Simulation summary

According to transition-state theory on HSE06-D3(BJ)//r2SCAN+rVV10, the etch step (*O)2Si(OH)2 + HCl(g) → (*O)SiCl(OH)2 + *OH (HCl breaking the Si-O back bond) on amorphous SiO2 with an OH coverage of 4.1 nm⁻² (Si site, starting Si-O bonds (Å): 1.60, 1.63, 1.64, 1.64, cell 1.45 nm²) (remark: r2SCAN+rVV10 missed its lab check on barriers; one patch of a glass that a learned potential made; one site of one small amorphous model; the surface is metastable, as it has a lower form) has a log10 of the rate per vacant site in s⁻¹ for barrier crossing from the gas phase, 1 Torr and 25 °C of -18.2, a log10 of the rate per vacant site in s⁻¹ for barrier crossing from the gas phase, 1 Torr and 250 °C of -9.4, a log10 of the rate per vacant site in s⁻¹ for barrier crossing from the gas phase, 1 Torr and 600 °C of -4.6, a log10(k/s⁻¹) from the adsorbed state at 25 °C of -14.1, a log10(k/s⁻¹) from the adsorbed state at 250 °C of -3.1 and a log10(k/s⁻¹) from the adsorbed state at 600 °C of 2.7.
At the transition-state theory on rev-vdW-DF2//r2SCAN+rVV10 level, the reaction NH3(g) → NH2* + H* (dissociative adsorption; NH2 goes to the Si atom and H to the Ge atom) at neighbouring atoms of two dimers in one row (bare Si and bare Ge) on clean Si(001)-(2×1) (2.36 nm² supercell) (remark: r2SCAN+rVV10 missed its lab check on barriers; a state with two lone dangling bonds may have a lower, spin-polarized form) shows a log₁₀ of the rate of crossing the barrier from the gas, per free site, in s⁻¹, at p = 1 Torr and T = 600 °C of 4.4, a log₁₀ of the rate of crossing the barrier from the gas, per free site, in s⁻¹, at p = 1 Torr and T = 800 °C of 4.0 and a log₁₀ of the rate of crossing the barrier from the gas, per free site, in s⁻¹, at p = 1 Torr and T = 1000 °C of 3.7.
At the transition-state theory on HSE06-D3(BJ)//r2SCAN+rVV10 level, the etch step (*Si)3SiBr + HBr(g) → (*Si)2SiBr2 + *SiH (HBr breaking the Si-Si back bond) on Br-terminated Si(111) with one Br per top-layer Si atom (1.15 nm² supercell) (remark: r2SCAN+rVV10 missed its lab check on barriers; a lower path may exist) shows a log10 of the rate per vacant site in s⁻¹ for barrier crossing from the gas phase, 1 Torr and 25 °C of -60.6, a log10 of the rate per vacant site in s⁻¹ for barrier crossing from the gas phase, 1 Torr and 250 °C of -33.8, a log10 of the rate per vacant site in s⁻¹ for barrier crossing from the gas phase, 1 Torr and 600 °C of -19.4, a log10(k/s⁻¹) from the adsorbed state at 25 °C of -54.8 and a log10(k/s⁻¹) from the adsorbed state at 250 °C of -26.7.